When Sr₃Al₂HfO₈ (space group P-3m1) is calculated with r²SCAN, the E(VB) − E(VB−1) is 0.00 eV.

When RbPuO₃ (space group Pm-3m) is calculated with r²SCAN+U, the size of the spin moment per plutonium atom with spin-orbit interaction included is 2.61 μB.

We ran r²SCAN+U+rVV10 shifted to the HSE06 gap on KLi2MnBr6 (space group P-1) and found that its calculated absorption onset energy minus bandgap is 0.03 eV, its lowest photon energy with direct absorption coefficient α_dir ≥ 10 μm⁻¹ is 1.73 eV, its direct contribution to the absorption coefficient at 589 nm is 12 per μm and its ideal PCE at 0.5 μm absorber thickness (direct transitions only) is 26.4 %.

We ran r²SCAN on HfOS (space group P213) and found that its slope of E_g versus pressure is -8.0 meV/GPa, its calculated band gap volume deformation potential is 1.21 eV, its calculated slope of the minimum direct gap vs. ln(V/V_0) is -0.15 eV and its modulus of hydrostatic compression is 151 GPa.

When Fe3Pt (space group R-3m) is calculated with r²SCAN, the hyperbolic bandwidth is 0.00 eV and the average imaginary part of the interband relative permittivity (800–2500 nm) is 30.

When Cu2InS3 (space group Cc) is calculated with HSE06, the calculated band gap is 0.0 eV.

When K₃PrDy₂Te₆ (space group C2/m) is calculated with r²SCAN+rVV10, the E_form is -1.7 eV atom⁻¹.

We ran r²SCAN on Ca₂PaNpO₈ (space group P2/m) and found that its calculated lowest direct bandgap is 1.12 eV and its calculated energy gap including spin-orbit interaction is 0.97 eV.

We ran r²SCAN on YRuF₆ (space group R-3) and found that its Bader volume averaged over Y sites is 12.6 Å^3, its Bader volume averaged over Ru sites is 12.3 Å^3 and its Bader volume averaged over F sites is 16.0 Å^3.

We ran r²SCAN on MgV2Ir3 (space group P4/mmm) and found that its N(E_F) with SOC is 0.58 per eV per atom and its SOC-corrected cohesive energy is 5.56 eV atom⁻¹.

We ran r²SCAN+rVV10 on Sn₂AsSe₄ (space group Cc) and found that its E_form is -0.3 eV atom⁻¹.

When BiMnSe₂I (space group C2/m) is calculated with r²SCAN+rVV10, the spacing between the uppermost valence band and the next one of like spin is 0.05 eV.

We ran r²SCAN + spin-orbit coupling on C₄H₈Br₂CdO₄Pb₂ (space group P-1) and found that its magnitude of the valence-band spin splitting is 0.00 meV, its valence-band linear Rashba/Dresselhaus spin-splitting coefficient is 0.00 eV Å, its conduction-electron spin splitting is 0.00 meV and its CB spin-splitting coefficient α is 0.00 eV Å.

When Rb₃VCl₆ (space group C2/c) is calculated with HSE06, the calculated band gap is 3.0 eV.

We ran r²SCAN on KAgP₂O₆ (space group P2₁/c) and found that its convex hull distance ΔE_hull is 0.0 meV per atom, its E_coh per atom is 4.84 eV atom⁻¹ and its crystal density is 3.43 g/cm³.

We ran r²SCAN+rVV10 on C₂₂H₂₄Cl₂Cu₂F₂N₄O₁₂ (space group P-1) and found that its calculated band gap is 1.9 eV.

When Zr₂N₂Te (space group P6₃/mmc) is calculated with r²SCAN, the first-neighbor distance r(Zr–N) is 2.16 Å and the first-neighbor distance r(Zr–Te) is 3.10 Å.

We ran r²SCAN+U+rVV10 on TlCoFe₂Cl₈ (space group P-1) and found that its DOS at the Fermi level is 0.64 per eV per atom.

When YCu₂F₆ (space group C2/m) is calculated with HSE06, the calculated energy gap for one spin direction is 5.33 eV.

We ran r²SCAN + spin-orbit coupling on ordered HgI₀.₅Br₀.₅ (space group I4mm) and found that its magnitude of the valence-band spin splitting is 120 meV and its conduction-electron spin splitting is 2 meV.

We ran r²SCAN on Ac₂ZnRhO₆ (space group P2₁/c) and found that its electron occupation of the 3d subshell per zinc atom is 9.9, its mean energy of the filled zinc 3d states measured from the valence band edge is -5.46 eV, its electron occupation of the 4d subshell per rhodium atom is 6.9, its mean energy of the filled rhodium 4d states measured from the valence band edge is -3.25 eV, its electron occupation of the 6d subshell per actinium atom is 1.1 and its mean energy of the filled actinium 6d states measured from the valence band edge is -3.57 eV.

We ran r²SCAN on RhPtCu₆ (space group P4/mmm) and found that its stiffness coefficient c11 is 220 GPa, its stiffness coefficient c12 is 176 GPa, its stiffness coefficient c13 is 173 GPa, its stiffness coefficient c33 is 219 GPa, its stiffness coefficient c44 is 88.8 GPa and its stiffness coefficient c66 is 90.3 GPa.

We ran r²SCAN+U shifted to the HSE06 gap on NaMnVO₄ (space group Cmcm) and found that its lowest photon energy with direct absorption coefficient α_dir ≥ 1 μm⁻¹ is 3.82 eV, its calculated absorption onset energy minus bandgap is 0.03 eV, its lowest photon energy with direct absorption coefficient α_dir ≥ 10 μm⁻¹ is 3.85 eV, its direct contribution to the absorption coefficient at 589 nm is 0.00 per μm and its ideal PCE at 0.5 μm absorber thickness (direct transitions only) is 0.2 %.

When LaMgAgAu (space group F-43m) is calculated with r²SCAN, the DOS at the Fermi level is 0.89 per eV per atom.

We ran r²SCAN on Pd₉Cu₂In (space group P4/mmm) and found that its 450 nm reflectance is 60 %, its 550 nm reflectance is 65 %, its 633 nm reflectance is 68 % and its 650 nm reflectance is 69 %.

We ran HSE06 on MgMnMo₂N₄ (space group P2/c) and found that its calculated lowest direct bandgap is 1.89 eV.

We ran r²SCAN on ZrTaAl₄ (space group F-43m) and found that its EFG tensor eigenvalue V_zz for Zr is 0.00 ×10²¹ V/m², its EFG tensor eigenvalue V_zz for Ta is 0.00 ×10²¹ V/m², its EFG tensor eigenvalue V_zz for Al is 0.28 ×10²¹ V/m², its Al quadrupolar asymmetry parameter η_Q is 0.00, its size of the Al NMR quadrupolar coupling C_Q is 0.977 MHz and its highest pure quadrupole resonance frequency of aluminum is 0.293 MHz.

We ran r²SCAN on Fe₂B₃ (space group P6₃/mmc) and found that its Fe 3d partial density of states at the Fermi level per eV per Fe atom is 0.58 and its B 2p partial density of states at the Fermi level per eV per B atom is 0.040.

We ran r²SCAN on Rh₅Zn₄Sn (space group P4/mmm) and found that its absorption cross section per unit volume of a small sphere in water from 400 to 700 nm is 19 μm²/μm³ and its absorption cross section per unit volume of a small sphere in water from 700 to 1350 nm is 6.7 μm²/μm³.

When Ti₄InGe₇ (space group I-4m2) is calculated with r²SCAN, the Drude plasma energy ħΩ_p is 2.28 eV, the Fermi velocity v_F (rms) is 3.73 ×10⁵ m/s, the interconnect figure of merit ρλ is 36.5 ×10⁻¹⁶ Ω m², the plasma frequency along the direction where it is lowest is 1.44 eV, the plasma frequency along the direction where it is highest is 2.60 eV and the resistivity × MFP along the best axis is 28.3 ×10⁻¹⁶ Ω m².

We ran r²SCAN on BaSn2F6 (space group C2/c) and found that its E(VB) − E(VB−1) is 0.03 eV.

We ran r²SCAN on CeScSi-type GdTiGe and found that its lightness (L*) is 74, its CIELAB a* is -2, its CIE b* is 7 and its C* is 8.